{"formula": "lanthanum yttrium oxide (LaYO3)", "sg": "C2/m", "case": "neutral v_O defect (site 1 of 3), 30-atom simulation cell", "xc": "GGA-PBEsol", "mean radial displacement of the defect's first coordination shell (positive outward) [angstrom]": 0.018, "largest host-atom relaxation distance [angstrom]": 0.100}
{"formula": "ordered Ge0.1Si0.9", "sg": "Cm", "case": "neutral v_Si defect (site 5 of 9), 30-atom simulation cell", "xc": "r²SCAN", "mean radial displacement of the defect's first coordination shell (positive outward) [angstrom]": -0.158, "largest host-atom relaxation distance [angstrom]": 0.264}
{"formula": "MgCd2PAs", "sg": "P3m1", "case": "neutral Mg vacancy, 30-atom cell", "xc": "GGA-PBEsol", "mean radial displacement of the defect's first coordination shell (positive outward) [angstrom]": 0.074, "largest host-atom relaxation distance [angstrom]": 0.180}
{"formula": "ordered Sn0.25Ge0.75", "sg": "Fmm2", "case": "neutral v_Sn defect, 32-atom simulation cell", "xc": "r²SCAN", "mean radial displacement of the defect's first coordination shell (positive outward) [angstrom]": -0.253, "largest host-atom relaxation distance [angstrom]": 0.472}